Computed values

r2SCAN on HSE06 geometries run on InGaZnO4 (P2/m), Li on Zn's site next to W on In's site, Ga and Zn ordered in rows, charge 0, spin 1, on the In site with 6 O at a mean 2.19 Å, about C1 symmetry, nucleus: In with 6 O at 2.15 to 2.25 Å, 3.3 Å from the atom with the most spin (remark: sensitive to the k-mesh; the isotropic part lacks core polarization) finished: Fermi contact hyperfine parameter a of ¹¹⁵In = 383 MHz, axial hyperfine parameter b for indium-115 (with A∥ = a + 2b) = 2.97 MHz
PBEsol on HSE06 geometries run on bixbyite In2O3 (Ia-3), C on O's site next to Sn on In's site, charge 0, spin 1/2, on the In site with 6 O at a mean 2.18 Å, about C1 symmetry, nucleus: In with 1 C at 2.15 Å and 5 O at 2.19 to 2.29 Å, 2.15 Å from the atom with the most spin (remark: the isotropic part lacks core polarization) finished: Fermi contact hyperfine parameter a of ¹¹⁵In = -143 MHz, axial hyperfine parameter b for indium-115 (with A∥ = a + 2b) = 5.81 MHz